According to DFT (r2SCAN), a (001)-oriented Pt4Rh5 surface [#139] (film thickness 7.7 Å) has an electron work function of 5.4 eV.
According to LAK, a (001)-oriented Ga2Os surface [#70] (film thickness 8.7 Å) has an electron work function of 4.4 eV.
According to DFT (r2SCAN), a nanosheet of Zr2PS2 [#166] (1-layer) has an electron work function of 5.5 eV.
According to hybrid DFT (HSE06), a (110)-oriented Cu3Ag surface [#123] (film thickness 3.8 Å) has an electron work function of 4.5 eV.
At the DFT (r2SCAN) level, a (101)-oriented SnCoTi4 surface [#124] (film thickness 8.0 Å) shows an electron work function of 3.9 eV.
At the r2SCAN+rVV10 level, a (100)-oriented CoRuLaB2 surface [#119] (film thickness 11.3 Å) shows an electron work function of 4.1 eV.
According to r2SCAN+D3(BJ), a (010)-oriented Ru2Si surface [#62] (film thickness 8.0 Å) has an electron work function of 4.8 eV.
According to DFT (LDA), a (110)-oriented L10 IrTa surface (film thickness 8.1 Å) has an electron work function of 4.5 eV.
At the DFT (r2SCAN) level, the (001) surface of YNiGeSi [Cmcm] (4.0 Å film) shows an electron work function of 4.4 eV.
At the r2SCAN+rVV10 level, the (110) surface of TiFe2Si [Fm-3m] (9.9 Å film) shows an electron work function of 4.5 eV.
At the DFT (PBEsol) level, a (0001)-oriented Al3Ir surface [#194] (film thickness 15.5 Å) shows an electron work function of 3.7 eV.
At the DFT (PBEsol) level, a (10-10) film of CaMgAu2 (about 9 Å thick (on the ordered crystal's own axes)) shows an electron work function of 3.3 eV.
According to r2SCAN+SOC, a (100)-oriented CuPd2Zr surface [#59] (film thickness 4.6 Å) has an electron work function of 4.5 eV.
At the DFT (LDA) level, the (100) surface of Y2Sc2Ge2N [I4/mmm] (10.6 Å film) shows an electron work function of 3.5 eV.
At the DFT (r2SCAN) level, a (101)-oriented Ir4Sc2Mg2B surface [#139] (film thickness 4.7 Å) shows an electron work function of 4.3 eV.
According to v2-sregTM, a nanosheet of SnIrSe4 [#12] (4L) has an electron work function of 5.9 eV.